Computed values

When one CO molecule in organosilicate glass (SiCOH) with CH3/Si = 2/3 (Si27C18O45H54 model) (transition-state structure in one cell's limiting constriction, whose centre lies 2.22 Å from the nearest atom of the undistorted network, shortest contact 2.38 Å from guest C to host H) is calculated with r2SCAN+rVV10 (remark: the glass is a bond-switching model; a lower path may be missing; the top is approximate, as no saddle converged), the largest harmonic wavenumber of the guest species with the host immobilized is 2180 cm-1, the 2nd highest guest harmonic frequency in the frozen-host approximation is 170 cm-1, the rigid-host harmonic frequency ω of guest mode 3 (in descending order of frequency) is 120 cm-1, the 4th highest harmonic frequency from the guest-only partial Hessian is 80 cm-1 and the 5th highest harmonic frequency from the guest-only partial Hessian is 50 cm-1.
We ran LAK on r2SCAN geometries on an O atom (bonded to 1 In and 2 Zn at 1.89 to 2.04 Å) in amorphous 4:2:3 indium-gallium-zinc oxide (quenched sample no. 2, free of defects) (remark: such values missed their lab check; a learned potential made the glass) and found that its ¹⁷O quadrupole coupling constant (C_Q) is 3.62 MHz.
We ran r2SCAN+rVV10 on single K atom on free-standing monolayer 1H-MoS2 with a single Mo vacancy (at the relaxed adatom position) and found that its Bader charge of K is 0.90 e, its Hirshfeld magnetic moment of K is 0.00 μB, its spin moment of the whole cell (N↑ − N↓) is 1 μB and its shortest K-S distance is 3.05 Å.
When a Zn atom (neighbours O at 1.91, 2.06, 2.06 and 2.22 Å; H at 1.61 Å; nearest metal In at 2.94 Å; 1.61 Å from the defect) at interstitial H (charge 0; as H on metal; nearest metals Zn at 1.6 Å, In at 2.0 Å, Zn at 2.5 Å, Zn at 2.7 Å and Ga at 3.0 Å) in glassy InGaZnO4 is calculated with HSE06 on r2SCAN geometries (remark: a learned potential made the glass; the structure isn't a minimum in HSE06; the isotropic part lacks core polarization; this form is never the stable one in HSE06), the Fermi contact term a_iso for ⁶⁷Zn is -5.4 MHz, the smallest-magnitude ⁶⁷Zn A-tensor principal component is -11.9 MHz, the intermediate-magnitude principal value of the ⁶⁷Zn hyperfine tensor is 17.0 MHz and the zinc-67 principal hyperfine parameter A of largest magnitude is -21.2 MHz.
When the reaction MoO(OH)Cl* → MoO(OH)* + Cl* on Mo/N-terminated β-Mo2N(001) is calculated with RPBE//rev-vdW-DF2 (remark: this method puts whole depositions too far uphill), the ΔE_rxn (species adsorbed separately) is -0.24 eV.
We ran r2SCAN-D4//ωB97X-D3(BJ) on the gas-phase dissociative electron attachment e⁻ + Y(vinyl)Cl2 → YCl2 + C2H3⁻ (remark: not checked against measurements) and found that its reaction threshold energy from thermochemistry at 0 K is 2.88 eV.
When a C atom (in C2H7GaN; bonded to 2 H, C and Ga) of the adsorbed product of the step N-GaEt2* + NH3 → N-GaEt(NH2)* + C2H6 (earlier: GaEt3 binds at N-H and loses Et as C2H6) on (0001) surface of β-Si3N4 with NH2 and NH coverages of 6.0 and 6.0 nm⁻² (adsorbate coverage of 0.67 per nm²) is calculated with PBEsol ΔSCF on r2SCAN+rVV10 geometries (remark: not checked against measurements; the product may have lower forms), the core-level C 1s binding-energy shift (relative to C bonded to 2 H, C and Ga in gaseous GaEt3) is -1.54 eV.
We ran ωB97X-D3(BJ) on gaseous InCl(OH) (name: chloro(hydroxo)indium) and found that its Hirshfeld atomic charge of In is 0.54 e, its Hirshfeld atomic charge of Cl is -0.28 e, its total Hirshfeld charge on the hydroxido ligand is -0.27 e, its Hirshfeld spin on In is 0.67, its Hirshfeld spin on Cl is 0.15 and its OH ligand Hirshfeld spin population is 0.18.
We ran r2SCAN+rVV10 on the reaction I(g) → I(surface) on initially unpassivated platinum (111) surface with iodine adsorbed to an areal density of 1.2 atoms/nm² (cell area 0.80 nm²) (remark: this method missed its lab check; r2SCAN+rVV10's magnetism here may be an artefact) and found that its mean ΔE_rxn from zero up to this coverage is -3.12 eV.
We ran HSE06 + Boltzmann transport with a constant mean free path on SrZn2 (Imma) (r²SCAN geometry, a < c < b setting) (remark: the same calculation in r2SCAN missed its lab check; a component's sign depends on the scattering that is assumed) and found that its low-field ordinary Hall constant at 295 K for a field applied along the a direction (positive if hole-like) is -2.63 ×10⁻¹⁰ m³/C, its ordinary Hall coefficient R0 at 295 K in a weak field parallel to b (negative for electron-like carriers) is -0.058 ×10⁻¹⁰ m³/C, its ordinary weak-field Hall coefficient at 295 K with the field along the c axis (negative for electron-like carriers) is 3.25 ×10⁻¹⁰ m³/C and its orientationally averaged weak-field ordinary Hall coefficient at 295 K is 0.188 ×10⁻¹⁰ m³/C.
When a surface Ru atom (bonded to 9 Ru, and to Zn of the adsorbate; level with the adsorbate-free surface's top heavy atom; one of 3 alike) beside the adsorbed product of the step ZnEt2 → ZnEt* + Et* on pristine ruthenium (0001) substrate (adsorbate coverage of 0.99 per nm²) is calculated with r2SCAN on r2SCAN+rVV10 geometries (remark: the product may have lower forms), the atoms-in-molecules (AIM) charge on Ru in the ground state is -0.13 e and the final-state partial charge on Ru from Bader analysis, including the charge of the core hole is -0.39 e.
We ran DFT-r2SCAN on w-Ga0.75Sc0.25N:La with La at 8.33% of cation sites (zero stress, one Ga32Sc12La4N48 SQS supercell, coherent switching path through the planar layered-hexagonal structure) (remark: the same calculation in r2SCAN+rVV10 missed its lab check; real films switch at far lower fields) and found that its intrinsic coercive field from the maximum slope of the switching path, forward is 24.6 MV/cm and its backward intrinsic coercive field (maximum-slope estimate from the switching path) is 24.9 MV/cm.
We ran r2SCAN+rVV10 on rev-vdW-DF2 geometries on an ordered monolayer of the sulfonic acid C4H10O3S (R-SO3H → RSO3* + H*, R = butyl, H* on a surface anion) on bare Cu2O(111) (3.23 molecules per nm², 1 per cell) (remark: not checked against measurements; a non-stoichiometric surface may be more stable; includes a rearrangement of the surface) and found that its ΔE_rxn per molecule (vs uncoated surface + gas, negative if favourable) is -2.54 eV.
When the gas-phase dissociation AlBr3(NCMe) → AlBr2(NCMe) + Br (NCMe: acetonitrile) is calculated with B2GP-PLYP-D3(BJ)//ωB97X-D3(BJ) (remark: not checked against measurements), the BDE(0 K) is 4.53 eV.
When removal of one neutral chlorine atom from SbCl3(NH3)⁺ in vacuum to leave SbCl2(NH3)⁺ is calculated with ωB97M-V//ωB97X-D3(BJ) (remark: not checked against measurements), the dissociation energy at 0 K is 0.83 eV.
When SiCl4 adsorbed on bare GaAs(110) (coverage 0.74 per nm², reacted: split into SiCl3 (on As) and Cl (on Ga), 1 Si-Cl bond opened) is calculated with rev-vdW-DF2//r2SCAN+rVV10 (remark: the same calculation in r2SCAN+rVV10 missed its lab check; other products may be lower), the energy of reactive adsorption from the gas phase, negative for exothermic adsorption is -1.07 eV.
When the v_Si–P_Si center in 4H-carborundum (P63mc) (4H polytype, charge 0, spin 3/2, on the hexagonal site of Si and the quasi-cubic site of Si, about Cs symmetry, nucleus: P with 4 C at 1.75 to 1.84 Å, part of the defect, 4.91 Å from the atom with the most spin) is calculated with DFT-HSE06, the atomic spin population (Voronoi partitioning) is 0.008 electrons, the s-projected spin magnetization within the atom's PAW sphere is -0.002 electrons, the l = 1 component of the spin population in the atom's PAW sphere is -0.007 electrons and the d-projected spin magnetization within the atom's PAW sphere is 0.013 electrons.
When LaPd (Cmcm) (r2SCAN structure, axes a < c < b) is calculated with DFT-PBEsol, the ⟨vF⟩ is 5.58 ×10⁵ m/s.
We ran DFT-PBEsol on the fcc Cu(111) / L10 TiAl(101) junction (listed from the bottom up, matched at 18:7 surface cells, strained by up to 1%, each crystal's close-packed rows turned from the last one's by 19°) (remark: the same calculation in r2SCAN missed its lab check; an idealized interface) and found that its Wad of the Cu/TiAl interface with Cu below is 3.14 J/m2.
We ran RPBE//r2SCAN+rVV10 on the ligand transfer F* + SiBr4 → Br* + SiFBr3, which hands Br to the added Al atom (originally bonded to 5 F) on α-AlF3(01-12) with an added AlF3 monomer (cell area 1.92 nm²) (remark: r2SCAN+rVV10 missed its lab check on barriers; a higher saddle may lie on the way; a lower path may exist; the barrier may be largely the molecule's release from another site) and found that its ΔE‡ relative to the adsorbed state is 1.01 eV, its energy of the TS referenced to the separated reactants is 1.34 eV, its transition-state energy relative to the adsorbed products is 0.84 eV and its overall energy barrier, desorption included (largest energy rise from any state to any later state) is 1.34 eV.
We ran HSE06 on r2SCAN geometries on an O atom (bonded to 2 In, 1 Ga and 1 Zn; 2.48 Å from the defect) at interstitial H (charge -1; as a hydroxyl; nearest metals In at 2.6 Å, Ga at 2.7 Å, In at 2.7 Å, In at 2.7 Å and In at 2.8 Å) in amorphous 10:1:1 indium-gallium-zinc oxide (remark: such values missed their lab check; a learned potential made the glass; it may ionize in a larger cell; metals trap two of the electrons, and in HSE06 such forms are almost never as stable as charge +1) and found that its ¹⁷O quadrupole coupling constant (C_Q) is -2.58 MHz.
When an F atom (in BF2; bonded to B; one of 2 alike) of reacted BF3 (split into CH3BF2 (with CH3 from the slab, with no bond to the surface) and F (on Si)) on SiO2 (amorphous, Si-CH3 coverage 4.1 nm⁻²) (adsorbate coverage of 0.69 per nm²) is calculated with PBEsol ΔSCF on r2SCAN+rVV10 geometries (remark: not checked against measurements; one small patch, and a learned potential made the glass; other products may be lower), the chemical shift ΔEb of the fluorine 1s binding energy relative to fluorine bonded to boron in BF3 vapour is -2.97 eV.
When gaseous Ta(SiH3)F4 (name: tetrafluoro(silyl)tantalum) is calculated with ωB97M-V//ωB97X-D3(BJ), the E(cation//rearranged cation) − E(cation//neutral) is -2.37 eV and the energy change on structural relaxation of the anion after vertical electron attachment is -0.69 eV.
We ran DFT-HSE06 on an O vacancy with added 2 H near the interface of amorphous Al2O3 on amorphous InGaZn4O7 (5.2 Å into the amorphous Al2O3 from interface 1) (remark: one site in one model; a nearby site is lower; a lower state of another sort isn't counted; includes a wider rearrangement of the stack; a lower structure may be missing; the passivant doesn't stay bonded at the defect; an unsure charge correction; not checked against measurements) and found that its energy of reaction for passivation, atoms referenced to H2 molecules, Fermi energy at midgap of a-InGaZn4O7 (negative = exothermic) is -2.30 eV.